First-principles data

Σ3(772̄)/(1 1 10)[11̄0] asymmetric tilt GB in bcc Ta by r2SCAN meta-GGA => smallest distance between two Ta atoms 2.54 Å